DFT results

1. amorphous InGaZnO4 (cooled at 3 K/ps), In atom (with a share of the trapped electrons; neighbours O at 2.10, 2.10, 2.14, 2.29 and 2.32 Å; nearest metal Ga at 2.99 Å; 2.0 Å from the defect) at an O vacancy (charge 0; the missing O was bonded to 3 In and 1 Zn; nearest metals In at 1.4 Å, In at 2.0 Å, In at 2.7 Å, Zn at 2.7 Å and Ga at 3.1 Å): HSE06 on r2SCAN geometries (remark: such values missed their lab check, which had only other elements; a learned potential made the glass; it may ionize in a larger cell) quadrupole coupling C_Q of ¹¹⁵In 77 MHz, field-gradient asymmetry η 0.82